Simulation summary

harmonic transition-state theory on rev-vdW-DF2 gives the reaction MoO2(acac)2* → MoO2(acac)* + acac* on Mo(321) (acac: acetylacetonate) (remark: this method missed its lab check on barriers; the barrier may be far too high, as the path may not begin at the reactant's lowest pose; the saddle is mainly another motion than the bond's breaking) a log10 k_f(200 °C) in s⁻¹ of -1.8, a log10 k_f(300 °C) in s⁻¹ of 0.7, a log10 k_f(400 °C) in s⁻¹ of 2.5, a log10 of the reverse rate coefficient in s⁻¹ per surface site at 300 °C, for unit coverages of the reacting species of -18.7 and a log10 of the probability of reaction per surface impingement from the gas at 300 °C of 0.0.
RPBE//rev-vdW-DF2 predicts that the formation of CH* and C* from CHC* on the Mo/N-terminated (001) facet of β-phase Mo2N (remark: the saddle has no imaginary mode on a rigid slab; a much lower path may exist) has an E_a from the adsorbed reactant of 1.68 eV.
r2SCAN+rVV10 on rescaled rev-vdW-DF2 geometries gives Sb in place of one Rh atom 2.2 Å below the Rh(111) surface (remark: the same calculation in rev-vdW-DF2 missed its lab check on pure metals; the slab may have a lower magnetic state) a Sb-on-Rh defect formation energy E_f (chemical potentials: gas-phase SbH3 − 3/2 H2 for Sb, elemental solid for Rh) of -2.03 eV and a ΔE_seg (this site minus the equivalent site at 4.3 Å depth) of -0.26 eV.
B2GP-PLYP-D3(BJ)//ωB97X-D3(BJ) predicts that the gas-phase dissociative ionization e⁻ + dmae → (CH3)2NCH2CHO + H⁺ + 2 e⁻ (parent molecule: 2-dimethylaminoethoxyl radical) (remark: not checked against measurements) has a thermochemical threshold E_th(0 K) of 14.20 eV.
DD-PBE0 on HSE06 geometries gives As on Si's site next to As on Si's site in α-quartz SiO2 [P3221] (charge +1, spin 1/2, about C1 symmetry, nucleus: O with 1 Si at 1.64 Å and 1 As at 1.72 Å, 1.72 Å from the atom with the most spin) (remark: this charge is never the stable one) a ¹⁷O isotropic hyperfine coupling constant of -78.2 MHz, an electron–nuclear dipolar coupling constant T for ¹⁷O (A∥ = A_iso + 2T) of -8.17 MHz, a ¹⁷O quadrupole coupling constant of -8.42 MHz and a spin density integrated over the atom's Voronoi cell of 0.046 electrons.
HSE06 gives near-interface H interstitial in Si3N4/Si(001) (Δz = 0.5 Å into Si from interface 1, 1 N bonded in the +1 state, 1 Si in the -1 state) (remark: one site in one model; its depth differs with its charge; this method missed its lab check) a defect level (+1/-1) above E_V of silicon of 0.92 eV, an E_c − E(+1/-1), Si of 0.21 eV, a thermodynamic charge-state transition energy (+1/-1) measured from the valence band top of amorphous Si3N4 of 2.43 eV and an E_c − E(+1/-1), amorphous Si3N4 of 2.01 eV.
HSE06 gives an O–O defect pair (O_{N}–O_{i}) in beta-Si3N4 (ground-state structure at each charge state q) (remark: a charge isn't stable at this strain; not checked against measurements) a change in defect formation energy at -2% biaxial strain in the (001) plane for charge state -3, with the Fermi level at the VBM of 272 meV.
r2SCAN+rVV10 gives (ethylcyclopentadienyl)(pyrrolyl)ruthenium adsorbed on a full inhibitor layer of bis(dimethylamino)dimethylsilane (bound by SiMe2(NMe2)2 → SiC6H17N2* + ½ H2; 1.9 per nm²), less one molecule per cell, on bare Ru(0001) (1.57 nm² cell) (remark: not checked against measurements) an E_ads of the molecule (negative = bound) of -1.56 eV.
r2SCAN gives an O atom (bonded to 1 In and 2 Ga at 1.81 to 2.10 Å) in amorphous 1:4:1 indium-gallium-zinc oxide (quenched, defect-free, sample ID 1) (remark: such values missed their lab check; a learned potential made the glass) a C_Q(¹⁷O) of 5.64 MHz and a η_Q of 0.61.
HSE06 on r2SCAN+rVV10 geometries gives Pca2₁ HfO2 with 3.12% Ca on cation sites, compensated by vacancies on 1.56% of O sites ((001)-oriented film at 0% epitaxial strain, biaxial, one Hf31CaO63 special quasirandom structure, uniform switching through the t-phase) (remark: not checked against measurements) an activation barrier for ferroelectric switching of 64.3 meV per formula unit.
optB88-vdW//rev-vdW-DF2 predicts that the reaction Co(CH3C(O)CHC(CH2)O)(acac)2* → Co(acac)2* + CH3C(O)CHC(CH2)O* on Co/Si-terminated CoSi(100) (acac: acetylacetonate) (remark: this method puts whole depositions too far uphill) has an energy change of the surface reaction, each species adsorbed on its own of -0.38 eV.
r2SCAN predicts that a Zn atom (bonded to 4 O; 3.51 Å from the defect) at interstitial H (charge -1; as H on metal; nearest metals Zn at 1.7 Å, Zn at 1.7 Å, In at 2.8 Å, Ga at 3.0 Å and Zn at 3.4 Å) in amorphous 1:1:4 indium-gallium-zinc oxide (remark: such values missed their lab check; a learned potential made the glass; usually not the lowest form at this charge) has a C_Q (e²qQ/h) of ⁶⁷Zn of 20.2 MHz and a η_Q of 0.69.
HSE06 predicts that an O atom (bonded to 4 Al at 1.77 to 2.11 Å; 4.1 Å from the defect's centre; 4.5 Å into the amorphous Al2O3 from the interface) at an O vacancy (charge +2; 0.4 Å into the amorphous Al2O3 from the interface) in a stack of amorphous Al2O3/amorphous InGaZnO4 heterostructure (remark: one small model of the interface; includes a wider rearrangement of the stack; atoms move off their sites) has a ground-state intrinsic atomic orbital (IAO) charge on the oxygen atom of -0.88 e.
rev-vdW-DF2 gives the reaction Al(CH3CH(CH2)CH3)3Br* → Al(CH3CH(CH2)CH3)3* + Br* on Al-terminated γ-TiAl(110) (remark: this method puts whole depositions too far uphill) an energy change of the surface reaction, each species adsorbed on its own of 0.11 eV.
PBEsol gives a Si atom occupying a Hf lattice site (Si_{Hf}) in baddeleyite-type HfO2 (charge-neutral defect, Si displaced from the lattice site after relaxation) (remark: rough, as an atom is too loosely held to be harmonic) an on-site spring constant k_min of silicon in the most compliant direction of 20.0 eV/Å², a Si self-force constant in the principal direction of intermediate stiffness of 30.1 eV/Å² and a largest eigenvalue of the on-site force-constant matrix of Si of 33.5 eV/Å².
r2SCAN predicts that an O atom (bonded to 1 In, 1 Ga and 1 Zn; 4.00 Å from the defect) at an O vacancy (charge 0; the missing O was bonded to 2 In, 1 Ga and 1 Zn; nearest metals In at 1.8 Å, Zn at 1.9 Å, Ga at 2.2 Å, In at 2.7 Å and Zn at 3.2 Å) in am-InGaZnO4 (remark: not checked against measurements; a learned potential made the glass; with the core hole its sign may differ) has an initial-state O 1s binding energy relative to the average for oxygen in the defect-free film of -0.64 eV and a change in the atom's initial-state O 1s binding energy on introducing the defect of -0.06 eV.
r2SCAN predicts that N on Ge's site next to interstitial F in diamond-cubic Ge [Fd-3m] (in its lowest form at each charge) has an algebraically smallest eigenvalue of P_ij, the elastic dipole tensor, in the 0 charge state (positive if the crystal expands) of -11.2 eV, a median of the three elastic dipole tensor eigenvalues for the defect with charge 0 (positive when the crystal tends to expand) of -10.7 eV and a maximum eigenvalue of the elastic dipole tensor P_ij for q = 0 (positive = expansive) of 13.2 eV.
B3LYP-D4/C-PCM predicts that the third intermediate in the aqueous cleavage of the Si-O bond of Si-OH at a corner of the cage Si4O6, whose other corners bear H (a cluster model of SiO2) by F⁻ (3 further explicit waters, etchant at 1 mol/L, associative path; at this point: adduct) has a Si–O_LG distance (LG: leaving group) of 1.996 Å, a Si-F bond length (entering group) of 1.706 Å and an angle of the new bond relative to the bond to the leaving group of 85 degrees.
LAK on r2SCAN geometries predicts that an O atom (bonded to 1 In and 2 Ga at 1.81 to 2.16 Å) in amorphous 2:1:1 indium-gallium-zinc oxide (quenched, defect-free, sample ID 2) (remark: such values missed their lab check; a learned potential made the glass) has a C_Q(¹⁷O) of -4.72 MHz.
scalar-relativistic Hartree-Fock predicts that an isolated pair of neutral K and V atoms (lowest electronic state found, relative to the separate atoms) (remark: not checked against measurements) has a pair potential V(r) at r = 0.2 Å of 8412.6 eV, a pair potential V(r) at r = 0.25 Å of 5335.3 eV, a pair potential V(r) at r = 0.3 Å of 3503.2 eV, a pair potential V(r) at r = 0.35 Å of 2393.4 eV, a pair potential V(r) at r = 0.4 Å of 1680.5 eV and a pair potential V(r) at r = 0.45 Å of 1212.4 eV.
B3LYP-D4/C-PCM gives the intermediate in the aqueous cleavage of the Si-O bond of Si(OH)-O at a bridgehead of the cage Si(OSiH2O)3SiH (a cluster model of SiO2) by F⁻ (3 further explicit waters, etchant at 1 mol/L, associative path; at this point: adduct) a Si–O_LG distance (LG: leaving group) of 1.777 Å, a Si-F bond length (entering group) of 1.725 Å and an angle of the new bond relative to the bond to the leaving group of 177 degrees.
r2SCAN ΔSCF gives a hydroxyl's O at interstitial H (charge +1) in amorphous In-Zn mixed oxide with a molar In-to-Zn ratio of 1:1 (remark: a learned potential made the glass; some sites aren't minima in HSE06; most sites include a lasting rearrangement of the glass) an O 1s ΔBE spread (1σ over 15 sites) of 0.48 eV.
PBE0-D3(BJ)//ωB97X-D3(BJ) predicts that the gas-phase dissociative electron attachment e⁻ + FeCpH → FeCp + H⁻ (remark: not checked against measurements; a ground state's spin is unsure) has a thermochemical threshold E_th(0 K) of 2.43 eV.
r2SCAN gives m-Ni4B3 (r²SCAN geometry, b < a < c setting) a ρ_0λ from the directionally averaged conductivity in the constant-mean-free-path approximation of 16.1 ×10⁻¹⁶ Ω m².
When AlN (P63mc) is measured, the defect level above the valence band is 2.6 eV (for Mn, deep acceptor, photoionization absorption bands). r2SCAN with HSE06 band edges predicts that a Mn atom occupying an Al lattice site (Mn_{Al}) in w-AlN (remark: less sure for a partly filled d or f shell; the host's gap may be too narrow; this method missed its lab check) has a (+2/+1) double donor level above the valence band of 1.19 eV, a (+2/+1) double donor level below the conduction band of 4.41 eV, a (+1/0) donor level above the valence band of 1.81 eV, a (+1/0) donor level below the conduction band of 3.78 eV, a (0/−1) acceptor level above the valence band of 2.69 eV and a (0/−1) acceptor level below the conduction band of 2.91 eV.
ωB97M-V//ωB97X-D3(BJ) gives the F⁺ + Ni + 2e⁻ channel in the electron ionization of gas-phase NiF (remark: not checked against measurements) a thermochemical threshold E_th(0 K) of 21.92 eV.
r2SCAN predicts that MoSi2 [I4/mmm] (C11b structure, in uniaxial strain normal to (110), lateral lattice held) has a Mo-Si bond length (most elongated bond of this type) under a tensile strain of 0% of 2.605 Å, a Mo-Si bond length (most elongated bond of this type) under a tensile strain of 1.2% of 2.628 Å, a Mo-Si bond length (most elongated bond of this type) under a tensile strain of 3% of 2.662 Å, a Mo-Si bond length (most elongated bond of this type) under a tensile strain of 6% of 2.722 Å and a Mo-Si bond length (most elongated bond of this type) under a tensile strain of 9% of 2.781 Å.
r2SCAN gives Mg2Cu [Fddd] (with a the shortest axis and c the longest) (remark: not checked against measurements) a PDOS_Mg-s(E_F)/ΣPDOS(E_F) of 24 %, a Mg p-state weight in the summed PDOS at E_F of 38 %, a Mg d contribution to the projected density of states at the Fermi level of 1 %, a PDOS_Cu-s(E_F)/ΣPDOS(E_F) of 12 %, a Cu p-state weight in the summed PDOS at E_F of 16 % and a Cu d contribution to the projected density of states at the Fermi level of 9 %.
r2SCAN+rVV10 gives polar orthorhombic (Pca21) HfO2 with Nd on 12.5% of the cation sites and compensating vacancies on 3.12% of the O sites (stress-free, one quasi-random Hf28Nd4O62 cell) (remark: the polar phase is strongly distorted) a crystal density of 9.956 g/cm3 and an effective polar phonon frequency of 275 cm-1.
transition-state theory on ωB97M-V//r2SCAN+rVV10 predicts that the etch step (*Si)2(*SiF)GeF + HF(g) → (*Si)2GeF2 + *SiHF (HF breaking the Ge-Si dimer bond; Ge in place of the reacting Si atom) on Si(100) 2×1 with both atoms of every dimer bearing one F (surface unit cell of 1.18 nm²) (remark: r2SCAN+rVV10 missed its lab check on barriers) has a log10 of the gas-surface reaction rate per open site in s⁻¹ at 1 Torr and 25 °C, gas phase as the initial state of -19.1, a log10 of the gas-surface reaction rate per open site in s⁻¹ at 1 Torr and 250 °C, gas phase as the initial state of -9.6, a log10 of the gas-surface reaction rate per open site in s⁻¹ at 1 Torr and 600 °C, gas phase as the initial state of -4.4, a log10 k_ads→TS (s⁻¹) at 25 °C, adsorbed state as reactant of -15.9, a log10 k_ads→TS (s⁻¹) at 250 °C, adsorbed state as reactant of -3.5 and a log10 k_ads→TS (s⁻¹) at 600 °C, adsorbed state as reactant of 3.1.
r2SCAN predicts that an O atom (bonded to 3 Ga; 3.80 Å from the defect) at an O vacancy (charge +2; the missing O was bonded to 3 Ga; nearest metals Ga at 2.4 Å, Ga at 2.4 Å, Ga at 3.0 Å, Ga at 3.2 Å and Ga at 3.5 Å) in am-Ga2O3 (remark: not checked against measurements; a learned potential made the glass; includes a lasting rearrangement of the glass; without the cell's charged background, about 0.2 eV higher per unit of positive charge; with the core hole its sign may differ) has an initial-state O 1s binding energy relative to the average for oxygen in the defect-free film of 0.43 eV and a change in the atom's initial-state O 1s binding energy on introducing the defect of 0.01 eV.
r2SCAN+rVV10 gives tetragonal (P42/nmc) ZrO2 with In on 12.5% of the cation sites and compensating vacancies on 3.12% of the O sites (stress-free, one quasi-random Zr28In4O62 cell) (remark: this method missed its lab check) a relative energy (polar Pca2_1 phase = 0) of -10.3 meV per formula unit.